Simulation summary

* PdYMg (P-62m, hexagonal): LDA (VWN) density of states within about 0.2 eV of the Fermi level 0.794 states/eV per atom
* Co2CeSi2 (I4/mmm, tetragonal): DFT-PBEsol density of states within about 0.2 eV of the Fermi level 1.283 states/eV per atom